DFT results

With DFT (PBEsol), we obtain for La4NP2Sb (Cmcm, #63) a density of 5.671 g/cm^3, a nearest-neighbor distance averaged over all atoms of 2.679 Å, a lattice parameter a of 4.212 Å, a lattice constant b of 14.38 Å, a lattice constant c of 14.57 Å and an avg. distance from Sb to its 6 NNs of 3.382 Å.
With r2SCAN meta-GGA, we obtain for SiGe7 (Amm2, #38) a density of 4.691 g/cm^3, a nearest-neighbor distance averaged over all atoms of 2.428 Å, a lattice parameter a of 3.986 Å, a lattice constant b of 9.786 Å, a lattice constant c of 9.737 Å and an avg. distance from Si to its 4 NNs of 2.419 Å.
With r2SCAN meta-GGA, we obtain for TiMo2W3PtAl (P1, #1) a density of 13.58 g/cm^3, a nearest-neighbor distance averaged over all atoms of 2.541 Å, a lattice parameter a of 4.971 Å, a lattice constant b of 4.978 Å, a lattice constant c of 5.007 Å and an avg. distance from Mo to its 14 NNs of 2.898 Å.
With DFT (PBEsol), we obtain for Mn2Cr3WB8 (C2, #5) a density of 7.814 g/cm^3, a nearest-neighbor distance averaged over all atoms of 1.918 Å, a lattice parameter a of 4.169 Å, a lattice constant b of 13.11 Å, a lattice constant c of 4.170 Å and a cell angle beta (conventional cell) of 90.07 degrees.
With r2SCAN+D3(BJ), we obtain for Nb3Te2Se4 (P1) a density of 6.569 g/cm^3, a nearest-neighbor distance averaged over all atoms of 2.639 Å, a lattice parameter a of 6.096 Å, a lattice constant b of 6.106 Å, a lattice constant c of 6.912 Å and an avg. distance from Se to its 3 NNs of 2.598 Å.
With DFT (PBEsol), we obtain for Ag2FeSnSeS3 (Pmn21, #31) (remark: not the ground state) a density of 5.172 g/cm^3, a nearest-neighbor distance averaged over all atoms of 2.349 Å, a lattice parameter a of 7.781 Å, a lattice constant b of 7.002 Å, a lattice constant c of 6.663 Å and an avg. distance from Se to its 4 NNs of 2.558 Å.
With r2SCAN meta-GGA, we obtain for CsRbKCdF5 (Imm2) a density of 4.234 g/cm^3, a nearest-neighbor distance averaged over all atoms of 2.435 Å, a lattice parameter a of 4.392 Å, a lattice constant b of 6.475 Å, a lattice constant c of 12.82 Å and an avg. distance from K to its 7 NNs of 2.773 Å.
With DFT (PBEsol), we obtain for Ag4Hg2Ge2TeS3Se4 (P1, #1) a density of 6.290 g/cm^3, a nearest-neighbor distance averaged over all atoms of 2.412 Å, a lattice parameter a of 7.176 Å, a lattice constant b of 7.191 Å, a lattice constant c of 8.225 Å and an avg. distance from S to its 4 NNs of 2.466 Å.